DFT results

| formula | space group | case | theory | remark | Bader charge of the Re atom in charge state -1 [e] |
|---|---|---|---|---|---|
| ZrSiO4 | #141 | Re_Si center | DFT-r2SCAN | this charge state isn't settled | 1.70 |